Computed values

crystal; symmetry; functional; 400–700 nm absorption cross section per volume of a sphere in water in the small-particle limit [μm²/μm³]; 700–1350 nm absorption cross section per volume of a sphere in water in the small-particle limit [μm²/μm³]
Mg2TiPd9; P4/mmm; r²SCAN; 13; 4.3